Computed values

With PW91, we obtain for the (100) surface of V2RuCoGe2 [Pmn21] (9.4 Å film) a work function of 4.65 eV. With DFT-LDA, we obtain for a two-dimensional crystal of 1T-CoTe2 (2L) a work function of 5.01 eV. Calculations on the (001) surface of HfZrO4 [P-421m] (12.9 Å film) with GGA-PBEsol yield a surface energy per unit area of 1.77 J/m^2. With optB88-vdW, we obtain for hafnium zirconium nitride (HfZr2N3) [P-3m1, no. 164] an average DOS within approximately ±0.2 eV of the Fermi level of 0.304 states/eV per atom. With GGA-PBE, we obtain for a Sb(W) center in ordered W0.25Mo0.75N [P-3m1, no. 164] (sublattice concentration 1/4) a lattice constant a of 2.873 angstrom, a c lattice constant of 11.65 angstrom, an average nearest-neighbor distance at the 6-coordinate dopant site of 2.410 angstrom and an atomic volume change ΔΩ/Ω_0 of 2.577 %. Calculations on molybdenum arsenide (MoAs) [I41md, no. 109] with PET-OMat-S (machine-learned potential) yield a V/N of 16.4 A^3/atom. With GGA-PBEsol, we obtain for indium aluminum gallium nitride (InAlGa4N6) [Cm, no. 8] a low-frequency dielectric constant of 10.7. With GGA-PBE, we obtain for NbW2S6 [Cm] an average DOS within approximately ±0.2 eV of the Fermi level of 0.342 states/eV per atom. Calculations on a two-dimensional crystal of 1T-TaS2 (1-layer) with PBE+D3(BJ) yield an average DOS within approximately ±0.2 eV of the Fermi level of 0.491 states/eV per atom. With GGA-PBEsol, we obtain for a (11-20)-oriented film of KCaCO3F (around 8 angstroms thick, outermost oxygen swapped out for selenium) a calculated smallest direct gap of 2.856 eV. With HSE06@PBE, we obtain for a two-dimensional crystal of BiSb3Se6 an electron affinity (EA) of 4.67 eV. Calculations on the (100) surface of calcium lanthanum aluminum oxide (CaLaAlO4) [I4mm, no. 107] (thickness t = 7.4 Å) with r²SCAN yield a valence band maximum below the vacuum level of 4.95 eV. With PET-OMat-S (machine-learned potential), we obtain for a Br(Te) center in Sn3Se2Te [P-3m1, no. 164] (sublattice concentration 1/4) an energy of substitution of -0.31 eV. Calculations on a neutral Ta-on-Mo antisite (site 1 of 2) in TaWMo2S8 [P3m1] (36-atom cell) with r²SCAN+D3(BJ) yield an average DOS within approximately ±0.4 eV of the Fermi level of 0.272 states/eV per atom. Calculations on Ti4CN3 [Pm-3m] with DFT-LDA yield an average DOS within approximately ±0.4 eV of the Fermi level of 0.339 states/eV per atom, a Voigt–Reuss–Hill shear modulus of 232.5 GPa, a Young's modulus E in the Hill approximation of 560.8 GPa, a ΔH_mix relative to TiN (Fm-3m) and TiC (Fm-3m) of -28.40 meV per atom, a ν_VRH of 0.206 and a longitudinal sound speed in the polycrystalline material of 10.65 km s⁻¹. With GLLB-SC, we obtain for Zn3SeTe2(11-20) [P3m1, no. 156] (thickness t = 8.4 Å) a calculated energy band gap of 2.95 eV.